Computed values

amorphous InGaZnO4 (a-InGaZnO4), O atom (of a hydroxyl; neighbours Ga at 1.93 Å (which has 4 O), Ga at 1.95 Å (5 O); H at 0.978 Å; 0.98 Å from the defect) at interstitial H (charge +1; as a hydroxyl; nearest metals Ga at 2.4 Å, Ga at 2.5 Å, Zn at 2.7 Å, Ga at 3.0 Å and Ga at 3.1 Å) | LAK ΔSCF on r2SCAN geometries (remark: a learned potential made the glass; without the cell's charged background, about 0.2 eV higher per unit of positive charge) | core-level O 1s binding-energy shift (relative to its element's mean in the defect-free film) 2.44 eV
dried a-SiO2 slab with a free OH coverage of 1.4 nm⁻² and strained Si exposed at the surface, O atom (in C6H15O3Si; bonded to C and Si; one of 2 alike) of reacted Si(OEt)4 (split into C6H15O3Si (on O) and C2H5O (on Si)), at a coverage of 0.69/nm² | HSE06 ΔSCF on r2SCAN+rVV10 geometries (remark: not checked against measurements; one small patch, and a learned potential made the glass; the surface is metastable, as it has a lower form; other products may be lower) | core-level O 1s binding-energy shift (relative to O bonded to C and Si in gaseous Si(OEt)4) 0.10 eV